First-principles data

According to r2SCAN+rVV10, GaTe [No. 160] (300 K) has a median MFP of heat-carrying phonons of 100 nm, a median group speed of heat-conducting phonon modes of 1.8 km s⁻¹ and a τ$_{median}$ of heat-conducting phonons of 48 ps.
According to r²SCAN, ordered ZnTe$_{0.75}$Se$_{0.25}$ [No. 215] has a bandgap temperature coefficient dE_g/dT at 300 K of -0.38 meV/K, a zero-point renormalisation (ZPR) of E$_{g}$ of -56 meV, a ΔE$_{g}$ at 300 K relative to the static-lattice gap of -140 meV, a band gap shift ΔE$_{g}$ at 300 K relative to 0 K of -84 meV and an average ion-clamped dielectric constant of 7.50.
According to r2SCAN+U, Fe$_{3}$YBa$_{2}$O$_{8}$ [No. 123] has a √⟨u²⟩ per Cartesian component for Ba at 298 K of 0.075 Å, a √⟨u²⟩ per Cartesian component for Y at 298 K of 0.068 Å, a √⟨u²⟩ per Cartesian component for Fe at 298 K of 0.067 Å and a √⟨u²⟩ per Cartesian component for O at 298 K of 0.081 Å.
At the HSE06 + SOC level, electrons in BeZnSn2As4 [I-4] shows a Seebeck coefficient (1e+18 cm⁻³ doping, 300 K) of -295 μV K⁻¹, a Seebeck coefficient (1e+19 cm⁻³ doping, 300 K) of -164 μV K⁻¹, a Seebeck coefficient (1e+20 cm⁻³ doping, 300 K) of -70 μV K⁻¹ and a Seebeck coefficient (1e+21 cm⁻³ doping, 300 K) of -45 μV K⁻¹.
According to r2SCAN+rVV10, Zn$_{2}$CdSe$_{3}$ [No. 9] (300 K) has a lattice thermal conductivity of 5.9 W/mK, an isotopically pure lattice thermal conductivity of 6.0 W/mK, a lattice thermal conductivity of a polycrystal with 100 nm grains of 2.8 W/mK, a lattice thermal diffusivity of 3.6 mm²/s, a volumetric heat capacity at constant volume of 1.63 MJ/(m³ K) and a heat-capacity-weighted anharmonic linewidth-to-frequency ratio in percent of 1.7.
According to r²SCAN, PtSrSi$_{3}$ [No. 107] has a Drude plasma frequency in the a direction of 5.1 eV and a Drude plasma energy ħω_p in the c direction of 4.1 eV.
According to r²SCAN, Ir6Sn5B2 [P-62m] has a mean α$_{L}$ (1000 K) of 9.5 10⁻⁶/K and a mean α$_{L}$ (1300 K) of 9.6 10⁻⁶/K.
At the HSE06 + SOC level, Bi$_{2}$Ni$_{4}$Zr$_{3}$Sb$_{2}$ [No. 121] shows a Seebeck coefficient along a at zero doping and T = 300 K of 332 μV K⁻¹, a Seebeck coefficient along a at zero doping and T = 600 K of 175 μV K⁻¹, a Seebeck coefficient along a at zero doping and T = 900 K of 79 μV K⁻¹, a Seebeck coefficient along c at zero doping and T = 300 K of -1088 μV K⁻¹, a Seebeck coefficient along c at zero doping and T = 600 K of -659 μV K⁻¹ and a Seebeck coefficient along c at zero doping and T = 900 K of -455 μV K⁻¹.
According to HSE06 + SOC, electrons in V$_{3}$LaO$_{9}$ [No. 20] has a Seebeck coefficient (1e+18 cm⁻³ doping, 300 K) of -647 μV K⁻¹, a Seebeck coefficient (1e+19 cm⁻³ doping, 300 K) of -450 μV K⁻¹, a Seebeck coefficient (1e+20 cm⁻³ doping, 300 K) of -257 μV K⁻¹ and a Seebeck coefficient (1e+21 cm⁻³ doping, 300 K) of -85 μV K⁻¹.
According to r²SCAN, HfRh3Zn2 [P-3m1] has a (1/ρ)(dρ/dT) at 300 K of 0.36 % per K, a specific electrical resistance at 77 K of 1.7 μΩ cm, a 300 K resistivity of a 8 nm line along the most conductive of the three axes of 28 μΩ cm, a current-weighted carrier mean free path ℓ (300 K) of 19 nm, a Drude scattering time τ at 300 K of 28 fs and an electronic thermal conductivity from the Wiedemann–Franz law at 300 K of 71 W/mK.
According to r2SCAN+rVV10, I-WCu$_{2}$Se$_{4}$ (600 K) has an a-axis lattice thermal conductivity of a single 100 nm grain of 2.2 W/mK, a phonon thermal conductivity in the b direction inside one 100 nm grain of 2.2 W/mK and a grain-interior phonon thermal conductivity parallel to c at 100 nm grain size of 0.41 W/mK.
According to r2SCAN+rVV10, hexagonal BaBr$_{2}$ [No. 189] has a √⟨u²⟩ per Cartesian component for Ba at 0 K of 0.044 Å and a √⟨u²⟩ per Cartesian component for Br at 0 K of 0.052 Å.
At the r2SCAN+rVV10 level, CdAg$_{2}$GeTe$_{4}$ [No. 82] shows a highest phonon frequency ω$_{max}$ of 222 1/cm, a frequency of the uppermost LO branch as q → 0 of 221 1/cm, a phonon band center of 108 1/cm, a Debye temperature θ$_{D}$ from the average phonon frequency of 206 K, a widest phononic band gap of 47 1/cm and a zero-point energy correction of 20.0 meV per atom.
At the r2SCAN + SOC level, electrons in CaSnF6 [R-3] shows a Seebeck coefficient (1e+18 cm⁻³ doping, 300 K) of -455 μV K⁻¹, a Seebeck coefficient (1e+19 cm⁻³ doping, 300 K) of -261 μV K⁻¹, a Seebeck coefficient (1e+20 cm⁻³ doping, 300 K) of -97 μV K⁻¹ and a Seebeck coefficient (1e+21 cm⁻³ doping, 300 K) of -23 μV K⁻¹.
At the r2SCAN+rVV10 and r2SCAN level, In$_{2}$S$_{5}$ [No. 9] (remark: signs depend on the cell's orientation) shows a piezoelectric charge coefficient d11 of 0.8 pC/N, a piezoelectric charge coefficient d12 of -10.3 pC/N, a piezoelectric charge coefficient d13 of 5.8 pC/N, a piezoelectric charge coefficient d15 of 1.4 pC/N, a piezoelectric charge coefficient d24 of -1.7 pC/N and a piezoelectric charge coefficient d26 of -22.8 pC/N.
At the r²SCAN level, CuLa$_{3}$O$_{6}$ [No. 10] shows a √⟨u²⟩ per Cartesian component for La at 298 K of 0.071 Å, a √⟨u²⟩ per Cartesian component for Cu at 298 K of 0.067 Å and a √⟨u²⟩ per Cartesian component for O at 298 K of 0.087 Å.
At the r²SCAN level, AgLaCaSi$_{3}$ [No. 69] shows an intraband plasma frequency Ω$_{p}$ of 3.1 eV, a Fermi velocity v$_{F}$ (rms) of 0.44 ×10⁶ m/s, an ω$_{log}$ of 17 meV, an Allen–Dynes root-mean-square phonon frequency ω$_{2}$ of 21 meV, a λ⟨(ħω)²⟩ of 220 meV² and a λ-weighted median phonon energy of 16 meV.
According to r²SCAN, GaHo$_{3}$S$_{6}$ [No. 36] has a high-frequency dielectric constant ε$_{∞}$ of 6.02, a phonon contribution to the static permittivity of 6.79, a refractive index n of 2.45, a birefringence magnitude of 0.059, a reflectance R (hν < E$_{g}$) of 0.177 and an α$_{e}$ of 33.6 Å³ per formula unit.
According to r2SCAN+rVV10, Sc$_{2}$Tl$_{2}$TeS$_{6}$ [No. 12] has a √⟨u²⟩ per Cartesian component for Tl at 298 K of 0.167 Å, a √⟨u²⟩ per Cartesian component for Sc at 298 K of 0.108 Å, a √⟨u²⟩ per Cartesian component for Te at 298 K of 0.106 Å and a √⟨u²⟩ per Cartesian component for S at 298 K of 0.110 Å.
According to r²SCAN, BeZnSe$_{2}$ [No. 31] has a highest phonon frequency ω$_{max}$ of 538 1/cm, a frequency of the uppermost LO branch as q → 0 of 538 1/cm, a phonon band center of 233 1/cm, a Debye temperature θ$_{D}$ from the average phonon frequency of 448 K, a widest phononic band gap of 147 1/cm and a zero-point energy correction of 43.4 meV per atom.
According to r²SCAN, BiNaO$_{2}$ [No. 15] has a ΔE$_{f}$ of -1.48 eV atom⁻¹.
At the HSE06 + SOC level, holes in ZnMgLa$_{2}$S$_{5}$ [No. 36] shows a Seebeck coefficient (1e+18 cm⁻³ doping, 900 K) of 688 μV K⁻¹, a Seebeck coefficient (1e+19 cm⁻³ doping, 900 K) of 490 μV K⁻¹, a Seebeck coefficient (1e+20 cm⁻³ doping, 900 K) of 298 μV K⁻¹ and a Seebeck coefficient (1e+21 cm⁻³ doping, 900 K) of 128 μV K⁻¹.
According to r²SCAN, InCa [No. 139] has a mean phonon frequency ⟨ω⟩ for Ca atoms of 150 1/cm and a mean phonon frequency ⟨ω⟩ for In atoms of 82 1/cm.
According to r2SCAN + SOC, holes in Au$_{3}$SbS$_{3}$ [No. 161] has a Seebeck coefficient (1e+18 cm⁻³ doping, 300 K) of 466 μV K⁻¹, a Seebeck coefficient (1e+19 cm⁻³ doping, 300 K) of 272 μV K⁻¹, a Seebeck coefficient (1e+20 cm⁻³ doping, 300 K) of 114 μV K⁻¹ and a Seebeck coefficient (1e+21 cm⁻³ doping, 300 K) of 61 μV K⁻¹.